Calculated properties

r2SCAN on r2SCAN+rVV10 geometries predicts that a surface N atom (bonded to 3 H and Al; donating an H bond to F, donating an H bond to N; 0.1 Å above the adsorbate-free surface's top heavy atom) beside reacted HF (split into F (with no bond to the surface) and H (on N)) on AlN(10-10), with one NH2 on each top Al and one H on each top N (coverage 1.08 per nm²) (remark: other products may be lower) has a Bader charge of N (ground state) of -1.54 e and a Bader charge of N (with the core hole, counting its charge) of -1.42 e. DFT (r2SCAN) gives Mo on Ga's site in wurtzite GaN in P63mc (charge +3) a Bader charge of N (mean over 4 atoms 1.9 Å from the defect's centre) of -1.45 e, a Bader charge of N (one atom 3.2 Å from the defect's centre) of -1.61 e and a Bader charge of Ga (mean over 12 atoms 3.3 Å from the defect's centre) of 1.62 e. DFT (r2SCAN) predicts that interstitial Pt in beta-Si3N4 in P63/m (charge -2, atom: N with 3 Si at 1.71 to 1.77 Å, 3.0 Å from the defect) has a Bader charge of N (ground state) of -2.30 e and a change in the Bader charge of N (from the perfect crystal) of 0.01 e. r2SCAN on r2SCAN+rVV10 geometries predicts that an N atom (in C3H10N, which has no bond to the surface; bonded to H and 3 C; donating an H bond to O) of reacted NMe3 (turned into C3H10N (with H from the slab, with no bond to the surface)) on amorphous SiO2 with 4.1 OH per nm² (coverage 0.69 per nm²) (remark: one small patch, and a learned potential made the glass; the surface is metastable, as it has a lower form; other products may be lower) has a Bader charge of N (ground state) of -1.18 e, a Bader charge of N (with the core hole, counting its charge) of -1.18 e and an adsorbate's gain of Bader electrons with the core hole (which overstates the charge transfer) of 0.12.